DFT results

monoclinic SiC [Cm] was studied in GFN1-xTB (tight binding), where its density of states within about 0.2 eV of the Fermi level equals 0.116 states/eV per atom. Within PBE, hexagonal InScAsI [P-6m2] (remark: doubtful) is found to have a density of states within about 0.2 eV of the Fermi level of 0.396 states/eV per atom. Within r2SCAN, cubic Mg<sub>3</sub>Sb<sub>2</sub>P<sub>4</sub> [P-43m] ((001)-plane biaxial strain: +2.4%) is found to have a density of states within about 0.2 eV of the Fermi level of 0.196 states/eV per atom and a mean in-plane stress, positive in tension of 1.524 GPa. Within PBEsol, WMoMnB2 [Cmmm] (-1.5% biaxial strain in the (001) plane) is found to have a density of states within about 0.2 eV of the Fermi level of 0.527 states/eV per atom, a spin polarisation near the Fermi level of 15.90 %, a largest spin moment on one atom of 1.733 μB, an energy relative to the unstrained cell of 8.021 meV/atom and a mean in-plane stress, positive in tension of -8.156 GPa. tetragonal NaZn<sub>2</sub>Al<sub>2</sub> [I4/mmm] was studied in PBE, where its density of states within about 0.2 eV of the Fermi level equals 0.368 states/eV per atom. Within r2SCAN, Al [Fm-3m] is found to have a density of states within about 0.2 eV of the Fermi level of 0.357 states/eV per atom, a mean Fermi velocity of 15.30 10⁵ m/s, a shear modulus (Hill average) of 43.99 GPa, a Young's modulus (Hill average) of 113.9 GPa, an elastic constant C11 of 143.8 GPa and an elastic constant C12 of 67.13 GPa. As measured, it has a shear modulus of 26.2 GPa (high purity, annealed), a Young's modulus of 72 GPa (fcc, 293 K), a C11 of 108.2 GPa (fcc, single crystal, 298 K) and a C12 of 60.41 GPa (single crystal, 298 K). hexagonal GeZnSeTe [P-6m2] was studied in r²SCAN+rVV10 (remark: doubtful), where its density of states within about 0.2 eV of the Fermi level equals 0.115 states/eV per atom. Within PBEsol, trigonal TaReS<sub>3</sub>Te [P3m1] is found to have a density of states within about 0.2 eV of the Fermi level of 0.949 states/eV per atom. CSi7 [Amm2] was studied in GFN1-xTB (tight binding), where its density of states within about 0.2 eV of the Fermi level equals 0.144 states/eV per atom. tetragonal MoTiTe<sub>4</sub> [P4/mmm] ((001)-plane biaxial strain: -0.75%) was studied in PBEsol, where its density of states within about 0.2 eV of the Fermi level equals 1.158 states/eV per atom, its spin polarisation near the Fermi level equals 0.47 %, its largest spin moment on one atom equals 1.187 μB, its energy relative to the unstrained cell equals 0.683 meV/atom and its mean in-plane stress, positive in tension equals -0.562 GPa. Within r2SCAN, rock-salt TiN ((110)-plane biaxial strain: +0.75%) is found to have a density of states within about 0.2 eV of the Fermi level of 0.411 states/eV per atom and a mean Fermi velocity of 7.298 10⁵ m/s. hexagonal TaC [P-6m2] (with the lattice vectors of TaN) was studied in PBE, where its density of states within about 0.2 eV of the Fermi level equals 0.752 states/eV per atom and its mean Fermi velocity equals 4.016 10⁵ m/s. Within WC, δ-WN is found to have a density of states within about 0.2 eV of the Fermi level of 0.519 states/eV per atom and a mean Fermi velocity of 6.983 10⁵ m/s. Within LAK, trigonal W<sub>2</sub>C [P-3m1] (with the lattice vectors of Ta<sub>2</sub>C) is found to have a density of states within about 0.2 eV of the Fermi level of 0.515 states/eV per atom and a mean Fermi velocity of 6.566 10⁵ m/s. trigonal WMoN<sub>2</sub> [P-3m1] ((0001)-plane biaxial strain: -1%) was studied in rSCAN, where its density of states within about 0.2 eV of the Fermi level equals 0.424 states/eV per atom and its mean Fermi velocity equals 7.659 10⁵ m/s. tetragonal MoAs [I4<sub>1</sub>md] ((001)-plane biaxial strain: -1%) was studied in r²SCAN+rVV10, where its density of states within about 0.2 eV of the Fermi level equals 0.659 states/eV per atom and its mean Fermi velocity equals 3.525 10⁵ m/s.